DFT results

According to Stillinger-Weber (force field), Zn<sub>5</sub>SSe<sub>2</sub>Te<sub>2</sub> (I-4m2) (remark: without LO-TO splitting) has a top zone-centre optical mode of 417 cm-1.